Calculated properties

Compound & Symmetry & System & Functional & Remark & Magnetization M [μ_B/atom] \\
\hline
Ba$_{2}$FeO$_{6}$Ta & P4/mmm & - & MS2 & not the ground state & 0.46 \\
As$_{12}$Co$_{2}$Mo & C2/c & - & GGA-PBE & - & 0.00 \\
CrOPdSe & Pm & uniaxial strain ε = +0.8% along [001] & WC & - & 0.00 \\
SeV & Fm$\bar{3}$m & NaCl-type starting structure & GGA-PBE & not the ground state & 1.39 \\